DFT results

ordered Cs0.5Li0.5Cl0.5I0.5 (R3m) / DFT-LDA / effective mass of electrons 0.40 m_0
Al2ClP (P3m1) / rev-vdW-DF2 / effective mass of electrons 0.36 m_0
ordered Ga0.5Al0.5Sb (R3m) / DFT (PBE) / effective mass of electrons 0.04 m_0
Al2Ga3InP6 (Cm), (100)-plane biaxial strain: +1.6% / DFT (PBE) / effective mass of electrons 0.13 m_0
CaCo2O6Zr (R32) / DFT (PBEsol) (remark: doubtful: the gap is so narrow that the bands may be inverted) / effective mass of electrons 3.08 m_0
SnSi2O6 (C2) / DFT (PBEsol) / effective mass of electrons 0.57 m_0
ordered GeS0.5Se0.5 (P2_1/m), +3.6% equibiaxial strain in (001), other strain components zero / rev-vdW-DF2 / effective mass of electrons 0.29 m_0
AlAs3GaIn (Cm) / r2SCAN meta-GGA / effective mass of electrons 0.07 m_0
Al3AsSb2 (P3m1) / DFT-LDA / effective mass of electrons 0.08 m_0
MgZnSe2 (P-4m2), +1% biaxial strain in the (100) plane / LAK / effective mass of electrons 0.19 m_0
rhombohedral LAO / DFT-LDA / effective mass of electrons 0.72 m_0
ZB indium phosphide, -0.75% uniaxial strain parallel to [110] / DFT-LDA / effective mass of electrons 0.05 m_0; vs measured: unstrained InP (F-43m): electron mass 0.078 m_e (298 K)